Computed values

Within r²SCAN, interstitial Al in wurtzite AlN [P63mc] (charge +3, Cs symmetry, local vibrational mode: the highest of 2, mostly of atoms other than the defect's Al) (remark: may lie within the host's longitudinal optical band) is found to have a harmonic wavenumber of 924 cm-1 and a harmonic wavenumber (¹⁵N in place of ¹⁴N at a nearby N) of 916 cm-1.
Within LC-ωPBE-D3(BJ)/SMD//B3LYP-D4, the reaction in which OH⁻ cleaves the B–O bond of the borosilicate glass model fragment B(OH)₂-OSi(OH)₃ in an aqueous medium (no further explicit waters, etchant at 1 mol/L, associative path) (remark: this method missed its lab check; with so few waters the separated reactants lie too high, so the etchant seems too reactive) is found to have a Gibbs energy of the reactant complex relative to the separated reactants (25 °C) of -68.7 kJ/mol, a Gibbs energy of the first transition state relative to the separated reactants (B-O forms and H transfer, 25 °C) of -24.6 kJ/mol, a Gibbs energy of the intermediate relative to the separated reactants (adduct, 25 °C) of -75.2 kJ/mol, a Gibbs energy of the second transition state relative to the separated reactants (B-O breaks, 25 °C) of -15.3 kJ/mol and a Gibbs energy of the product complex relative to the separated reactants (25 °C) of -64.5 kJ/mol.
Within HSE06, Al-site Ga neighboring a missing O atom (GaAl–VO) in theta-aluminum oxide (charge -1, spin 1/2, on the Al site with 4 O at a mean 1.77 Å and the O site with 3 Al at a mean 1.79 Å, about C1 symmetry, nucleus: Al with 5 O at 1.89 to 2.05 Å, with the most spin) (remark: the sign means little, as η is near 1) is found to have a quadrupole coupling eQVzz/h of ²⁷Al of -4.51 MHz and a field-gradient asymmetry η of 0.96.
Within LAK on r2SCAN geometries, an O atom (bonded to 2 In, 1 Ga and 1 Zn; 3.35 Å from the defect) at interstitial H (charge -1; as H on metal; nearest metals Zn at 1.7 Å, In at 1.9 Å, Zn at 2.6 Å, In at 3.2 Å and In at 3.3 Å) in amorphous indium gallium zinc oxide with an atomic ratio of In:Ga:Zn = 5:1:3 (remark: such values missed their lab check; a learned potential made the glass; usually not the lowest form at this charge; includes a lasting rearrangement of the glass) is found to have a quadrupole coupling C_Q of ¹⁷O of 3.31 MHz.
Within r2SCAN on HSE06 geometries, Hf on Si's site next to Hf on Si's site in alpha-quartz SiO2 [P3221] (charge +1, spin 1/2, about C1 symmetry, nucleus: O with 1 Si at 1.62 Å and 1 Hf at 1.93 Å, 2.47 Å from the atom with the most spin) (remark: in a test radical the isotropic part was over 25% off the all-electron value) is found to have an isotropic ¹⁷O hyperfine coupling a of -25.3 MHz and an axial ¹⁷O hyperfine coupling b (A∥ = a + 2b) of -16.4 MHz.
iPr-amd adsorbed on Al/Cu-terminated θ-CuAl2(101) (iPr-amd: N,N'-diisopropylacetamidinate) was studied in rev-vdW-DF2 (remark: this method missed its lab check), where its formation energy (against CH4(g), NH3(g) and H2(g)) equals 5.11 eV.
Within PBEsol, O at the asymmetric 104° grain boundary (2 -3 5)/(-1 0 -1) in MnP-type NiSi (lowest arrangement found, 3.16 solute atoms per nm²) (remark: not checked against measurements; the solute changed the boundary's structure; may depend on the cell's size) is found to have a segregation energy from its most stable site in bulk NiSi (negative if bound) (mean per solute atom) of -2.48 eV.
A surface Ga atom (bonded to 3 O, and to O of the adsorbate; 0.9 Å below the adsorbate-free surface's top heavy atom) beside the adsorbed product of the step O-H* + O-AlMe(OiPr)* → (O)2Al(OiPr)* + CH4 (earlier: AlMe2(OiPr) monomer binds at O-H and loses Me as CH4) on amorphous InGaZnO4 with 6.9 OH per nm² (coverage 0.86 per nm²) was studied in r2SCAN ΔSCF on r2SCAN+rVV10 geometries (remark: its lab check passed, but had no case like this; one small patch, and a learned potential made the glass; the surface is metastable, as it has a lower form; its calibration, in a metal, may not carry over; the product may have lower forms), where its core-level Ga 2p3/2 binding energy (from the vacuum level of the adsorbate-free surface, calibrated to one measured line) equals 1122.73 eV.
A Zn atom (bonded to 5 O; 2.74 Å from the defect) at an O vacancy holding two H (charge +2; as one H on metal and a hydroxyl; the missing O was bonded to 1 In and 2 Zn; nearest metals Zn at 1.9 Å, Zn at 2.0 Å, In at 2.2 Å, Zn at 2.7 Å and Zn at 3.1 Å) in amorphous In-Ga-Zn oxide (In:Ga:Zn = 5:1:6) was studied in HSE06 on r2SCAN geometries (remark: such values missed their lab check; a learned potential made the glass; the sign means little, as η is near 1), where its quadrupole coupling C_Q of ⁶⁷Zn equals -25.1 MHz.
Within PBEsol, the band of the Si-O stretch of OH bonded to Si (mixed with the bend of OH bonded to Si; motion of the slab's own bonds; the higher in wavenumber of 2 such; 3 modes per cell) on Si0.5Ge0.5(100), with OH on each dimer's Si and H on its Ge, on alternate sides of the row (1.2 nm² cell) (remark: not checked against measurements; one random arrangement of the alloy; rough, from few k-points) is found to have an infrared intensity (per cell, summed over both in-plane directions) of 280 km/mol.
(001)-oriented polar orthorhombic Hf₀.₅Zr₀.₅O₂ (space group Pca2_1) between short-circuited nitrogen-terminated NbN(111) electrodes (single-domain ordered-alloy slab with 8 cation planes, rock-salt-structured NbN strained to match it, abrupt contacts, P = 0 for cubic fluorite) was studied in r2SCAN+rVV10 (remark: not checked against measurements; an electrode reconstructed), where its out-of-plane electric field in the film (negative if it opposes the polarization) equals 10.2 MV/cm.
Within TASK on r2SCAN geometries, ZnTe (F-43m) with In on 3.12% of the Zn sites (5.6×10²⁰ cm⁻³) (periodic array of neutral dopants, at the undoped r2SCAN+rVV10 lattice, no spin-orbit coupling) (remark: not checked against measurements) is found to have an energy of the conduction valley at L relative to the band edge (undoped host) of 0.259 eV.
the protolysis SiH₃N(CH₃)₂ + H₂O₂ → SiH₂(N(CH₃)₂)(OOH) + H₂ (gas phase) was studied in CCSD(T)//ωB97X-D3(BJ) (remark: the same calculation in ωB97M-V missed its lab check on activation energies), where its activation enthalpy at 298 K (from separated reactants, singlet path) equals 134.4 kJ/mol.
N on O's site next to N on O's site in monoclinic ZrO2 [P21/c] (charge +3, spin 1/2, on the O site with 3 Zr at a mean 2.09 Å and the O site with 3 Zr at a mean 2.09 Å, about C1 symmetry, nucleus: Zr with 6 O at 2.04 to 2.26 Å and 1 N at 2.49 Å, 2.49 Å from the atom with the most spin) was studied in r2SCAN on HSE06 geometries (remark: the isotropic part lacks core polarization; in a test radical the isotropic part was over 25% off the all-electron value), where its axial ⁹¹Zr hyperfine coupling b (A∥ = a + 2b) equals -3.07 MHz.
Within LAK ΔSCF on r2SCAN geometries, amorphous In-Zn oxide (In:Zn = 2:1) (defect-free, quenched sample 4) (remark: such values missed their lab check; a learned potential made the glass) is found to have a change in the mean binding-energy difference O 1s less In 3d (relative to crystalline In2O3) of -0.19 eV and a change in the mean binding-energy difference O 1s less Zn 2p (relative to crystalline ZnO) of -0.57 eV.
The removal of one surface atom as RuCl4(g) on Cl adsorbed on clean Ru(101̄0), coverage 17.4 nm⁻² (surface unit cell of 0.92 nm²) was studied in RPBE//r2SCAN+rVV10 (remark: not checked against measurements; a rebuilt layer, which a real surface needn't reach; an upper bound; its electronic state is in doubt), where its removal energy (at the easiest site found, with any ligands taken from the surface) equals -1.02 eV.